Formula  Case  Theory  Remark  Result
InGaZnO<sub>4</sub> (amorphous, quench rate = 270 K/ps)  In atom (bonded to 5 O; 3.42 Å from the defect) at interstitial H (charge -1; as a hydroxyl; nearest metals Ga at 2.2 Å, In at 2.6 Å, In at 2.6 Å, Zn at 2.9 Å and In at 3.4 Å)  LAK on r2SCAN geometries  such values missed their lab check, which had only other elements; a learned potential made the glass; it may ionize in a larger cell; metals trap two of the electrons, and in HSE06 such forms are almost never as stable as charge +1  ¹¹⁵In NQCC (C_Q) 170 MHz
amorphous In2O3  In atom (bonded to 5 O; to 6 O without the defect; 2.63 Å from the defect) at an O vacancy holding one H (charge +1; as H on metal; the missing O was bonded to 4 In; nearest metals In at 2.2 Å, In at 2.2 Å, In at 2.4 Å, In at 2.6 Å and In at 3.6 Å)  HSE06 on r2SCAN geometries  such values missed their lab check, which had only other elements; a learned potential made the glass; includes a lasting rearrangement of the glass  ¹¹⁵In NQCC (C_Q) 203 MHz
amorphous In-Zn mixed oxide with a molar In-to-Zn ratio of 1:2  In atom (bonded to 5 O and 1 H; to 6 O without the defect; 2.17 Å from the defect) at an O vacancy holding two H (charge 0; as two H on metals; the missing O was bonded to 2 In and 2 Zn; nearest metals Zn at 1.9 Å, In at 2.1 Å, In at 2.2 Å, Zn at 3.0 Å and Zn at 3.3 Å)  HSE06 on r2SCAN geometries  such values missed their lab check, which had only other elements; a learned potential made the glass  ¹¹⁵In NQCC (C_Q) 126 MHz
In-Ga-Zn oxide (amorphous, 10:1:1 metal atomic ratio)  In atom (with a share of the trapped electrons; neighbours O at 2.05, 2.15 and 2.28 Å; nearest metal In at 2.88 Å; 1.3 Å from the defect) at an O vacancy (charge 0; the missing O was bonded to 3 In; nearest metals In at 1.3 Å, In at 1.9 Å, In at 2.5 Å, In at 3.6 Å and In at 3.6 Å)  LAK on r2SCAN geometries  such values missed their lab check, which had only other elements; a learned potential made the glass; includes a lasting rearrangement of the glass  ¹¹⁵In NQCC (C_Q) 308 MHz; EFG asymmetry parameter η 0.35
In-Ga-Zn oxide (amorphous, 2:2:1 metal atomic ratio)  In atom (bonded to 5 O and 1 H; to 5 O without the defect; 1.92 Å from the defect) at interstitial H (charge -1; as H on metal; nearest metals In at 1.9 Å, In at 1.9 Å, Zn at 3.0 Å, Ga at 3.3 Å and In at 3.4 Å)  r2SCAN  such values missed their lab check, which had only other elements; a learned potential made the glass; usually not the lowest form at this charge; the sign means little, as η is near 1  ¹¹⁵In NQCC (C_Q) -174 MHz; EFG asymmetry parameter η 0.91
amorphous In-Zn oxide (In:Zn = 5:1)  In atom (bonded to 6 O; 3.93 Å from the defect) at interstitial H (charge -1; as H on metal; nearest metals In at 1.9 Å, In at 1.9 Å, In at 2.1 Å, In at 3.0 Å and In at 3.2 Å)  HSE06 on r2SCAN geometries  such values missed their lab check, which had only other elements; a learned potential made the glass; usually not the lowest form at this charge  ¹¹⁵In NQCC (C_Q) 213 MHz
In-Ga-Zn oxide (amorphous, 4:1:1 metal atomic ratio)  In atom (bonded to 6 O at 2.06 to 2.48 Å), defect-free, quenched sample 1  HSE06 on r2SCAN geometries  such values missed their lab check, which had only other elements; a learned potential made the glass  ¹¹⁵In NQCC (C_Q) 321 MHz
amorphous In-Ga mixed oxide with a molar In-to-Ga ratio of 3:1  In atom (bonded to 5 O at 2.04 to 2.13 Å), defect-free, quenched sample 1  r2SCAN  such values missed their lab check, which had only other elements; a learned potential made the glass  ¹¹⁵In NQCC (C_Q) 269 MHz; EFG asymmetry parameter η 0.34